Computed values

formula  space group  system  functional  result
CuTi(PO4)2  P21/m  (10-1) surface, ending in 2 O over O  r2SCAN  change in distance of the outermost O atoms from the slab midplane on relaxation -0.06 Å
Nb3S4  P63/m, No. 176  (11-20) facet, half a layer of S termination above Nb  r2SCAN  change in distance of the outermost S atoms from the slab midplane on relaxation 0.07 Å
Ba3Ti2O7  I4/mmm, No. 139  (0 0 1) facet, BaO termination above TiO2  r2SCAN  change in distance of the outermost Ba atoms from the slab midplane on relaxation -0.01 Å; change in distance of the outermost O atoms from the slab midplane on relaxation -0.02 Å
Sc4SiTe3  P2/c, No. 13  (1 0 -1) facet, Sc termination above Sc2SiTe3  r2SCAN  change in distance of the outermost Sc atoms from the slab midplane on relaxation -0.41 Å
Zr5Ga3  P63/mcm, No. 193  (0001) facet, half a layer of Zr termination above Zr3Ga3  r2SCAN  change in distance of the outermost Zr atoms from the slab midplane on relaxation -0.10 Å
digallium tritelluride  Cc, No. 9  (0 1 0) facet, GaTe2 termination above Te  r2SCAN+rVV10  change in distance of the outermost Ga atoms from the slab midplane on relaxation -0.48 Å
CrSi2-type tantalum digermanide  -  (10-10) facet, half a layer of Ta termination above 2 Ge  r2SCAN  change in distance of the outermost Ta atoms from the slab midplane on relaxation -0.47 Å
UOsB4  Cmmm, No. 65  (1 1 0) facet, 2 B termination above U  r2SCAN  change in distance of the outermost B atoms from the slab midplane on relaxation -0.11 Å
U2N2Se  P-3m1, No. 164  (0001) facet, half a layer of Se termination above U  r2SCAN  change in distance of the outermost Se atoms from the slab midplane on relaxation -0.20 Å
BaAu2O4  I41/a  (001) surface, ending in half a plane of Au over 2 O  r2SCAN  change in distance of the outermost Au atoms from the slab midplane on relaxation -0.86 Å
Co4SnS8  F-43m, No. 216  (1 0 0) facet, 2 S termination above 2 Co  r2SCAN  change in distance of the outermost S atoms from the slab midplane on relaxation 0.01 Å
beta-cristobalite silicon dioxide  Fd-3m, No. 227  (1 1 0) facet, half a layer of O termination above SiO  r2SCAN  change in distance of the outermost O atoms from the slab midplane on relaxation -0.17 Å